Q: What does r2SCAN-L give for Ga2AsP (Pca21) (2 + 2 superlattice)?
A: The cell volume per atom is 21.5 Å³/atom.

Q: What does SOGGA give for SrYLuH8 (Pmmm, orthorhombic) (superlattice with a 1 + 1 repeat)?
A: The calculated VBM–CBM gap is 0.00 eV.

Task: estimate the DFT-PBEsol result for ZnHgAs2P2 (C2, monoclinic) (superlattice with a 1 + 1 repeat).
Answer: E_f -0.01 eV atom⁻¹

Q: What does DFT (r2SCAN) give for MgZnSn2Sb4 (I-4, tetragonal) (superlattice with a 3 + 3 repeat)?
A: The cell volume per atom is 33.1 Å³/atom.